Simulation summary

When TaNb3Ni2 (Amm2) is calculated with PET-MAD-S 1.6 (machine-learned potential), the lowest q = 0 optical phonon frequency ν_opt (minus sign if imaginary) is 104.7 cm-1. When AlNb5 (Cmmm) (at 7.5 GPa) is calculated with r²SCAN, the lowest q = 0 optical phonon frequency ν_opt (minus sign if imaginary) is 114.0 cm-1. When Fe3Ge (Fm-3m) is calculated with MACE-MPA-0 (machine-learned potential), the lowest q = 0 optical phonon frequency ν_opt (minus sign if imaginary) is 192.3 cm-1. When BaSrTe2O6 (R-3) is calculated with r2SCAN+D4, the lowest q = 0 optical phonon frequency ν_opt (minus sign if imaginary) is 74.31 cm-1, the mean clamped-ion dielectric constant is 3.337, the mean long-wavelength refractive index is 1.827 and the birefringence n∥ − n⊥ relative to the optic axis is -0.164. We ran r2SCAN+D4 on Bi3O4Cl (P4/mmm) (on the lattice of Bi3O4Br) and found that its lowest q = 0 optical phonon frequency ν_opt (minus sign if imaginary) is 52.45 cm-1, its mean clamped-ion dielectric constant is 5.577, its mean long-wavelength refractive index is 2.362 and its birefringence n∥ − n⊥ relative to the optic axis is -0.168. When ZrPd5 (Cmmm) is calculated with HSE06, the lowest q = 0 optical phonon frequency ν_opt (minus sign if imaginary) is 115.3 cm-1. When LiInTe2 (P-3m1) ([11-20] axis strained uniaxially by -0.75%) is calculated with GGA-PBEsol, the lowest q = 0 optical phonon frequency ν_opt (minus sign if imaginary) is 85.99 cm-1. When Ti2GaN (R-3m) (+0.75% [1-100]/[0001] shear strain) is calculated with GGA-PBEsol, the lowest q = 0 optical phonon frequency ν_opt (minus sign if imaginary) is 130.8 cm-1. We ran GGA-PBEsol on CdZn4SeTe4 (R3m) (+1.2% biaxial strain parallel to (10-10)) and found that its lowest q = 0 optical phonon frequency ν_opt (minus sign if imaginary) is 26.14 cm-1. When Ba2HFCl2 (P-4m2) is calculated with optPBE-vdW, the lowest q = 0 optical phonon frequency ν_opt (minus sign if imaginary) is 78.16 cm-1. When MgCd3SeTe3 (P3m1) (+0.75% uniaxial strain along [11-20]) is calculated with HSE06, the lowest q = 0 optical phonon frequency ν_opt (minus sign if imaginary) is 26.02 cm-1. When KMg4SbBi2 (P4/mmm) ([001] axis strained uniaxially by +2.4%) is calculated with WC, the lowest q = 0 optical phonon frequency ν_opt (minus sign if imaginary) is 43.34 cm-1.